At the r2SCAN+rVV10 level, a neutral Br vacancy in a sheet of YFBr2 (36-atom cell) (remark: doubtful) shows an EA of 3.5 eV.
At the TASK level, the (101̄1) face of ilmenite-type GeMgO₃ (film thickness 4.1 Å) shows an EA of 0.5 eV.